Calculated properties

With DD-r2SCAN, we obtain for Cr on Al's site in wurtzite AlN (P63mc) (net spin 1 μB at charge +2 and 2 μB at charge +1) a (2+/+) double donor level above the valence band of 0.34 eV and a (2+/+) double donor level below the conduction band of 6.31 eV.

With rev-vdW-DF2, we obtain for adjacent substitutional cobalt (on the tungsten site) and oxygen (on the selenium site) in free-standing monolayer 2H-WSe2 (remark: such values missed their lab check) a (-/2-) double acceptor level above the valence band of 2.34 eV, a (-/2-) double acceptor level below the conduction band of -0.74 eV and a CTL (-1/-2) w.r.t. vacuum of -2.97 eV.

Calculations on a substitutional Sr impurity at the Ga site in beta-gallia (C2/m) (at the Ga site with 6 O neighbors (average distance 2.00 Å), spin moment 2 μB in the +1 charge state and 1 μB in the 0 charge state, with the 0 charge state in a metastable structure) with r²SCAN (remark: the same atoms are lower as another defect; one charge would lose its carrier to a band; this method missed its lab check) yield a (+/0) donor level above the valence band of -0.01 eV and a (+/0) donor level below the conduction band of 3.03 eV.

Calculations on a substitutional Au impurity at the Mg site in periclase (magnesia) (total magnetic moment 0 μB for q = +3 and 1 μB for q = +2) with r²SCAN (remark: this method missed its lab check) yield a (3+/2+) triple donor level above the valence band of 0.05 eV and a (3+/2+) triple donor level below the conduction band of 5.64 eV.

Calculations on Fe in an interstitial position in wurtzite beryllia (P6_3mc) with G₀W₀@r2SCAN + r2SCAN relaxation energies (remark: a lower state may be missing; not converged with the cell's size; less sure for a partly filled d or f shell; a charge may not be stable; an unsure finite-size correction; the host's gap may be too narrow; not checked against measurements) yield a (2-/4-) transition level above the valence band of 10.40 eV.

Calculations on a substitutional Mn impurity at the Te site in paratellurite (tellurium(IV) oxide) with DD-RSH-CAM (remark: less sure for a partly filled d or f shell; the host's gap may be too wide; this method missed its lab check) yield a (-/2-) double acceptor level above the valence band of 1.88 eV and a (-/2-) double acceptor level below the conduction band of 3.09 eV.

Calculations on Sb at a substitutional site paired with As at a substitutional site in diamond-cubic germanium (lowest-energy structure taken separately for each charge) with r²SCAN (remark: the pair may not be bound) yield a (2+/0) transition level above the valence band of 0.26 eV, a pressure coefficient of ε(+2/0) − EV of -8 meV/GPa and a pressure coefficient of the depth of the (+2/0) charge transition level below the conduction band edge of 55 meV/GPa.

With HISS, we obtain for C on O's site next to Si on Hf's site in monoclinic HfO2 (P21/c) (on the O site with 4 Hf neighbours at a mean 2.20 Å, net spin 0 μB at charge +2 and 1 μB at charge +1, in a metastable form at charge +2) (remark: it has rearranged away from the named sites; one charge is never the lowest (negative U); this method missed its lab check) a (2+/+) double donor level above the valence band of 2.90 eV and a (2+/+) double donor level below the conduction band of 3.68 eV.

Calculations on Al in an interstitial position in ordered Mg0.125Zn0.875Se (F-43m) (atomically ordered alloy) with HSE06 (remark: a lower state may be missing; the guest may have taken a host atom's site; the host's gap may be too narrow; this method missed its lab check) yield a (3+/+) transition level above the valence band of 1.70 eV and a (3+/+) transition level below the conduction band of 0.80 eV.

With HSE06, we obtain for a substitutional Cr impurity at the Hf site in ordered Hf0.5Zr0.5O2 (Pc) (total magnetic moment 3 μB for q = -1 and 4 μB for q = -2) a (-/2-) double acceptor level above the valence band of 4.21 eV and a (-/2-) double acceptor level below the conduction band of 1.41 eV.

With HISS, we obtain for a Ga monovacancy paired with a substitutional Be impurity at the Ga site in wurtzite gallium(III) nitride (P6_3mc) (M_tot = 3 μ_B at q = -1, M_tot = 2 μ_B at q = -2, metastable state at q = -2) (remark: the spin is unsure; this method missed its lab check) a (-/2-) double acceptor level above the valence band of 2.19 eV and a (-/2-) double acceptor level below the conduction band of 1.87 eV.

With r2SCAN+rVV10 with HSE06 band edges, we obtain for Si on Se's site in MgZnSe2 (P-4m2) (an ordered alloy) (remark: the host's gap may be too narrow) a (2+/0) transition level above the valence band of 0.92 eV, a (2+/0) transition level below the conduction band of 2.02 eV, a (0/-) acceptor level above the valence band of 1.78 eV and a (0/-) acceptor level below the conduction band of 1.16 eV.

With HSE06, we obtain for substitutional F at the S site in a freestanding 2H-MoS2 monolayer under a tensile biaxial strain of 2% (remark: such values missed their lab check) a (+/0) donor level above the valence band of 0.81 eV, a (+/0) donor level below the conduction band of 0.94 eV, a CTL (+1/0) w.r.t. vacuum of -5.47 eV, a (0/-) acceptor level above the valence band of 1.92 eV, a (0/-) acceptor level below the conduction band of -0.17 eV and a CTL (0/-1) w.r.t. vacuum of -4.35 eV.

Experiment gives SiC (4H, P63mc) a defect level below the conduction band of 0.74 eV (for Cr, donor, deeper level). Experiment gives SiC (6H, P63mc) a defect level below the conduction band of 0.54 eV (for Cr, donor). Calculations on Cr on Si's site in 3C-SiC (F-43m) (net spin 1 μB at charge +1 and 2 μB at charge 0) with HISS (remark: this method missed its lab check) yield a (+/0) donor level above the valence band of 0.09 eV and a (+/0) donor level below the conduction band of 2.66 eV.

With r2SCAN+rVV10 with spin–orbit coupling, we obtain for a vacancy of Pt beside an adatom of H in free-standing monolayer 1T-PtSe2 (remark: the same atoms are lower as another defect; such values missed their lab check) a (+/0) donor level above the valence band of 0.44 eV, a (+/0) donor level below the conduction band of 0.96 eV and a CTL (+1/0) w.r.t. vacuum of -5.31 eV.

Calculations on H in an interstitial position paired with a substitutional La impurity at the Hf site in hafnon (hafnium orthosilicate) (lowest-energy structure taken separately for each charge) with HSE06 (remark: not checked against measurements) yield a (2+/+) double donor level above the valence band of 0.17 eV, a pressure coefficient of ε(+2/+1) − EV of -8 meV/GPa and a pressure coefficient of the depth of the (+2/+1) charge transition level below the conduction band edge of 33 meV/GPa.

With HISS, we obtain for N in an interstitial position paired with Sn at a substitutional site in elemental silicon-I (M_tot = 1 μ_B at q = 0, M_tot = 0 μ_B at q = -1, metastable state at q = 0) (remark: this method missed its lab check) a (0/-) acceptor level above the valence band of 1.35 eV and a (0/-) acceptor level below the conduction band of 0.07 eV.

Calculations on a substitutional Pd impurity at the Ta site in anosovite-type tritantalum pentanitride (Wyckoff 4c, CN = 6 (N), d_avg = 2.08 Å) with DD-RSH-CAM (remark: a lower state may be missing; less sure for a partly filled d or f shell) yield a (2-/3-) triple acceptor level above the valence band of 1.52 eV and a (2-/3-) triple acceptor level below the conduction band of 0.79 eV.

Calculations on antisite In on the P sublattice in cubic indium(III) phosphide (F-43m) (total magnetic moment 2 μB for q = 0 and 1 μB for q = -1) with HISS (remark: this method missed its lab check) yield a (0/-) acceptor level above the valence band of 1.15 eV and a (0/-) acceptor level below the conduction band of 0.58 eV.

Calculations on Pt in an interstitial position in α-aluminium oxide (R-3c) (total magnetic moment 1 μB for q = +3 and 0 μB for q = +2) with DD-r2SCAN (remark: the same atoms are lower as another defect) yield a (3+/2+) triple donor level above the valence band of 3.80 eV and a (3+/2+) triple donor level below the conduction band of 6.35 eV.

With r²SCAN, we obtain for a substitutional Mg impurity at the Si site paired with a substitutional C impurity at the Si site in low quartz (silicon dioxide) (lowest-energy structure taken separately for each charge) (remark: not checked against measurements) a (-/2-) double acceptor level above the valence band of 2.47 eV, a pressure coefficient of ε(-1/-2) − EV of -111 meV/GPa and a pressure coefficient of the depth of the (-1/-2) charge transition level below the conduction band edge of 204 meV/GPa.

Calculations on a substitutional Re impurity at the Zn site in cubic zinc(II) sulfide with r2SCAN with HSE06 band edges (remark: spin-orbit coupling matters here, and is left out; less sure for a partly filled d or f shell; the host's gap may be too narrow) yield a (2+/+) double donor level above the valence band of 0.79 eV, a (2+/+) double donor level below the conduction band of 2.59 eV, a (+/0) donor level above the valence band of 2.32 eV, a (+/0) donor level below the conduction band of 1.05 eV, a (0/-) acceptor level above the valence band of 3.24 eV and a (0/-) acceptor level below the conduction band of 0.14 eV.

With HSE06, we obtain for a substitutional B impurity at the O site in rhombohedral lanthanum aluminum oxide (R-3c) (remark: r2SCAN misplaces the host's 4f levels; the host's gap may be too narrow) a (3+/2+) triple donor level above the valence band of 3.54 eV, a (3+/2+) triple donor level below the conduction band of 1.94 eV, a (2+/-) transition level above the valence band of 3.75 eV, a (2+/-) transition level below the conduction band of 1.73 eV, a (-/2-) double acceptor level above the valence band of 4.34 eV and a (-/2-) double acceptor level below the conduction band of 1.14 eV.

With r2SCAN+rVV10 with spin–orbit coupling, we obtain for CH on Se's site in free-standing monolayer 1T-HfSe2 (remark: a shallow level, mostly set by the cell's size; depends on the cell's size; such values missed their lab check) a (0/-) acceptor level above the valence band of 0.17 eV, a (0/-) acceptor level below the conduction band of 0.61 eV and a CTL (0/-1) w.r.t. vacuum of -5.54 eV.